First-principles data

Q: What does r²SCAN+rVV10 + transition-state theory with a kT/h prefactor give for an O vacancy near the interface of nitrided SiO2 on the polar faces of 4H-SiC (5.6 Å into the amorphous SiO2 from interface 1, the Si face, (0001), of 4H-SiC against nitrided SiO2, total charge 0, reaction: Si-Si + H2O → Si-OH + H-Si) (remark: one path at one site in one model; may include a change elsewhere in the stack; not checked against measurements)?
A: The log10 k<sub>f</sub> (k<sub>f</sub> in s⁻¹, ZPE-corrected) at 125 °C is -0.5, the log10 k<sub>f</sub> (k<sub>f</sub> in s⁻¹, ZPE-corrected) at 400 °C is 5.2, the log10 of the backward rate constant in s⁻¹, including ZPE correction, at 125 °C is -30.6 and the log10 of the backward rate constant in s⁻¹, including ZPE correction, at 400 °C is -12.6.

Task: estimate the ωB97M-V//r²SCAN+rVV10 result for the reaction Pb* + 2 F* + 2 Ga(NMe2)3(g) → Pb vacancy + Pb(NMe2)2(g) + 2 GaF(NMe2)2(g) at a top Pb atom (originally bonded to 7 F) on beta-PbF<sub>2</sub> (111) (periodic surface cell, 1.35 nm² in area) (remark: r2SCAN+rVV10 missed its lab check on which materials etch; may include a rearrangement of the surface; the vacancy's form may be peculiar to r2SCAN+rVV10).
Answer: energy change of the overall reaction per etched atom 3.29 eV

Q: What does r²SCAN+rVV10 give for the reaction O-H* + O-Zr(OH)3* → (O)2Zr(OH)2* + H2O (condensation; following O-H* + ZrCl4 → O-ZrCl3* + HCl and then O-ZrCl3* + H2O → O-ZrCl2(OH)* + HCl and then O-ZrCl2(OH)* + H2O → O-ZrCl(OH)2* + HCl and then O-ZrCl(OH)2* + H2O → O-Zr(OH)3* + HCl; the grafted Zr is bonded to one O and two OH of the surface) on hydroxylated α-Al2O3(0001), with 15.3 bridging OH per nm² (1.37 nm² cell)?
A: The TS bond length of the new H-O bond is 1.21 Å, the TS bond length of the scissile O-H bond is 1.22 Å, the TS bond length of the scissile Zr-O bond is 2.19 Å and the lower limit for the imaginary reaction-coordinate frequency of the activated complex is 723 cm⁻¹.

Q: What does PBEsol with a finer k-mesh on r²SCAN+rVV10 geometries give for an orthorhombic (Pca2_1) Hf<sub>0.5</sub>Zr<sub>0.5</sub>O<sub>2</sub>(001) ferroelectric capacitor with Au(111) electrodes at zero bias (8-cation-layer film, cation-ordered, fcc Au electrodes strained to the film's lattice, monodomain, sharp interfaces, polarization referenced to the cubic fluorite phase) (remark: the same calculation in HSE06 missed its lab check; an electrode reconstructed)?
A: The φ<sub>Bp</sub> at the interface where P points from the film into the electrode is 1.41 eV.

Q: What does rev-vdW-DF2//r²SCAN+rVV10 give for the reaction O(surface) + Cl2(g) → 2 Cl(surface) + 1/2 O2(g) on initially clean, siloxane-terminated α-quartz SiO<sub>2</sub>(0001) with 2.8 O/nm² replaced by Cl (2 Cl per O) (periodic surface cell, 1.44 nm² in area) (remark: not checked against measurements; a rebuilt layer, which a real surface needn't reach)?
A: The mean energy of reaction for building up this coverage from zero is 0.19 eV.

Q: What does DFT-r2SCAN give for V solute in TiSi<sub>2</sub> (space group Cmcm, #63) (chemical-potential range limited by precipitation of the pure elements or by vacancies forming spontaneously, without other compounds as competing phases) (remark: this method missed its lab check; this route is in doubt)?
A: The Ti-rich equilibrium activation enthalpy of diffusion via V_Ti, with its most stable site as the zero of energy is 8.45 eV and the Si-rich equilibrium activation enthalpy of diffusion via V_Ti, with its most stable site as the zero of energy is 6.12 eV.

Q: What does HSE06 on r²SCAN geometries give for an O atom (bonded to 4 In; 3.11 Å from the defect) at an O vacancy (charge 0; the missing O was bonded to 3 In and 1 Zn; nearest metals In at 2.0 Å, In at 2.2 Å, In at 2.5 Å, Zn at 3.3 Å and In at 3.5 Å) in In-Zn-O in the amorphous phase (In:Zn at. ratio 5:1) (remark: such values missed their lab check; a learned potential made the glass; it may ionize in a larger cell)?
A: The ¹⁷O quadrupolar coupling constant C_Q is 3.40 MHz.

Q: What does r²SCAN on HSE06 geometries give for a defect pair of fluorine substituting for oxygen and aluminum substituting for germanium in alpha-quartz GeO<sub>2</sub> (charge +1, spin 1/2, about C1 symmetry, nucleus: O with 1 Al at 1.82 Å and 1 Ge at 1.84 Å, with the most spin) (remark: HSE06, which gave the structure, may spread the hole too far)?
A: The nuclear quadrupole coupling constant of ¹⁷O is -9.28 MHz and the N↑ − N↓ in the atom's Voronoi cell is 0.663 electrons.

Task: estimate the rev-vdW-DF2 result for atomic S on the stepped Ru(10-15) surface (1.0 S atoms/nm², most stable site).
Answer: vibrational wavenumber of S in the frozen host (lowest of its three modes) 144 cm⁻¹, intermediate frequency among the three frozen-host vibrational modes of the sulfur atom 195 cm⁻¹ and ν<sub>max</sub>(S) (highest of 3 modes, fixed host) 276 cm⁻¹

Task: estimate the HSE06 + one-dimensional multiphonon theory result for Ag on Si's site in 3C-SiC (space group F-43m) (net spin 2 μB at charge +1 and 3 μB at charge 0) (remark: such values missed their lab check badly, and real capture can be far faster).
Answer: hole capture cross section by direct multiphonon emission at room temperature for the defect in charge state 0 1.2e-15 cm², hole capture cross section by direct multiphonon emission at 150 K for the defect in charge state 0 1.5e-15 cm², hole capture cross section by direct multiphonon emission at 450 K for the defect in charge state 0 1.1e-15 cm², C<sub>p</sub> (300 K, direct multiphonon capture, defect charge q = 0 before capture) 1.1e-08 cm³/s and activation energy of the hole capture cross section near 300 K for charge state 0 -0.01 eV

Task: estimate the HSE06 ΔSCF on r²SCAN+rVV10 geometries result for a C atom (bonded to 3 H and N; 2.0 Å above the adsorbate-free surface's top heavy atom; one of 2 alike) of intact adsorbed HfCp(NMe2)3 on hydroxylated anatase TiO<sub>2</sub>(001) surface (4.7 terminal OH/nm²) (adsorbate coverage of 0.78 per nm²) (remark: its lab check passed, but had no case like this; the real surface's full reconstruction is left out; at best metastable, as a reacted form is lower).
Answer: C 1s binding energy (referenced to the vacuum level of the adsorbate-free surface, calibrated to one measured line) 290.31 eV

Q: What does DFT-r2SCAN give for Hf at the coincidence interface of Ru(0001) with β-Si<sub>3</sub>N<sub>4</sub>(0001) (Γ = 1/1.58 atoms/nm², 25:3 interface supercell, twisted by 30°, Si<sub>3</sub>N<sub>4</sub> lattice strained 2.6% and 2.6%) (remark: not checked against measurements; an idealized interface, with no sites tried inside the Si3N4)?
A: The segregation energy at the most stable site, relative to a substitutional site in bulk Ru (negative = favorable segregation) is -1.87 eV.

Task: estimate the DFT-PBEsol result for wurtzite-structure ZnO containing 4.17 at.% sodium and 4.17 at.% boron relative to total cations (σ = 0, Zn<sub>44</sub>Na<sub>2</sub>B<sub>2</sub>O<sub>48</sub> SQS (one configuration), homogeneous P reversal, wurtzite → h-BN-like → inverted wurtzite) (remark: not checked against measurements).
Answer: transition-state energy for polarization switching, relative to the initial polar state 137.8 meV per formula unit, energy difference between the reversed and initial states at fixed dopant positions 0.3 meV per formula unit and c-axis spontaneous polarization, half the polarization change on switching 87.5 μC cm⁻²

Q: What does DFT-r2SCAN give for zirconium diffusion via vacancies in NbB<sub>2</sub> (space group P6/mmm, #191) (substitutional on the Nb site, paired with V_Nb) (remark: not checked against measurements; the ideal crystal is unstable in this method; activation energies built on it missed their lab check)?
A: The migration energy in the (001) plane is 6.10 eV, the upper bound on the barrier to 3D long-range migration, E<sub>m</sub> is 9.41 eV and the peak energy of the highest impurity–vacancy exchange step, measured from the most strongly bound impurity–vacancy pair is 6.10 eV.

Task: estimate the DFT-HSE06 result for OH2 on Se's site in free-standing monolayer 2H-WSe2 (remark: depends on the cell's size; the same atoms are lower as another defect; such values missed their lab check).
Answer: (0/-) defect level above the top of the valence band 2.16 eV, (0/-) defect level below the bottom of the conduction band -0.08 eV and ε(0/-1) − E<sub>vac</sub> -3.32 eV

Q: What does r²SCAN+rVV10 give for Hf(NMe2)4 adsorbed on TiN(111), with a full layer of F in the places of the next N (molecular adsorption, coverage 1.08 nm⁻²) (remark: an idealized termination)?
A: The Bader net charge on the adsorbed molecule or its fragments is 0.08 e and the ΔWF on adsorption is -0.13 eV.

Q: What does r²SCAN on HSE06 geometries give for Ga on Al's site next to S on N's site in wurtzite AlN (space group P63mc) (charge 0, spin 1/2, about Cs symmetry, nucleus: N with 4 Al at 1.86 to 1.90 Å, 3.21 Å from the atom with the most spin) (remark: in a test radical the isotropic part was over 25% off the all-electron value)?
A: The ¹⁴N Fermi contact hyperfine constant is 24.8 MHz and the ¹⁴N anisotropic hyperfine constant b (A∥ = a + 2b) is 1.73 MHz.

Task: estimate the r²SCAN+rVV10 on rev-vdW-DF2 geometries result for an ordered monolayer of the sulfonic acid C18H38O3S (R-SO3H → RSO3* + H*, R = octadecyl, H* on a surface anion) on bare wurtzite ZnO(10-10) (molecules packed at 2.39 per nm², 2 to a cell) (remark: this kind of calculation missed its lab check; such changes were mostly too negative).
Answer: WF shift vs. uncoated substrate (flat-band vacuum-level step) -0.19 eV

Task: estimate the harmonic transition-state theory on rev-vdW-DF2 result for HCN* → CN* + H* on Al-precovered Al/Ir-terminated IrAl(110) (15.6 Al/nm²) (slab area 1.02 × 10⁻¹⁴ cm² per cell) (remark: this method missed its lab check on clean surfaces' barriers).
Answer: base-10 logarithm of the forward reaction rate constant in s⁻¹ at 200 °C -5.0, base-10 logarithm of the forward reaction rate constant in s⁻¹ at 300 °C -1.8, base-10 logarithm of the forward reaction rate constant in s⁻¹ at 400 °C 0.4 and log10 of the reactive sticking probability at 300 °C -4.2

Q: What does ωB97X-D3(BJ) give for the gas-phase oxidative addition of CH<sub>4</sub> to Ru(CH<sub>2</sub>CHCHCH<sub>2</sub>)(CO)<sub>2</sub> to form RuH(CH<sub>2</sub>CHCHCH<sub>2</sub>)(CH<sub>3</sub>)(CO)<sub>2</sub>?
A: The TS entropy at 298 K and 1 bar relative to separated reactants (singlet pathway, step 1 of 2) is -94.7 J/(mol K) and the zero-point correction to the barrier measured from the separated reactants for step 1 of 2 on the singlet pathway is -1.9 kJ mol⁻¹.

Q: What does DFT-PBEsol give for the band of the Mo-O stretch of O bonded to Mo (one mode per cell) at the reacting site after the step Si-H* + MoOCl4 → Si-MoOCl3* + HCl on Si(100)-(2×1), with one H on each dimer atom (1.2 nm² cell) (remark: not checked against measurements; the product may have lower forms)?
A: The out-of-plane IR intensity per cell is 0.0 km/mol.

Q: What does ωB97X-D3(BJ) give for the gas-phase abstraction TS for Ta(CH<sub>3</sub>)<sub>3</sub>Cl<sub>2</sub> + H → Ta(CH<sub>2</sub>)(CH<sub>3</sub>)<sub>2</sub>Cl<sub>2</sub> + H<sub>2</sub> (S = 1/2 pathway)?
A: The length of the breaking C–H bond is 1.33 Å, the Mayer bond order of the breaking C–H bond is 0.50, the hydrogen–hydrogen separation in the developing bond is 0.97 Å and the Mayer bond-order index for the developing H-H bond is 0.46.

Q: What does optB88-vdW//rev-vdW-DF2 give for CO adsorbed on Mo(321) precovered with 9.0 CO per nm² (1.11 nm² cell) (remark: the same calculation in rev-vdW-DF2 missed its lab check on clean surfaces; the surface itself rearranges; the layer rearranges into a lower form than its reference; the search may have missed a lower arrangement of the layer)?
A: The adsorption energy ΔE<sub>ads</sub> (exothermic negative) is -1.26 eV and the ΔΔE_ads vs. clean surface (positive = weaker binding) is 0.86 eV.

Q: What does DFT-PBEsol give for randomly placed Ru atoms on Al sites in RuAl (space group Pm-3m) (2.8 per 100 lattice sites, or 6% of the Al sites, begun with parallel moments)?
A: The typical spacing from one aluminum atom to the closest other aluminum atom is 2.95 Å, the typical nearest-neighbor distance from Al to Ru is 2.57 Å and the typical spacing from one ruthenium atom to the closest other ruthenium atom is 2.95 Å.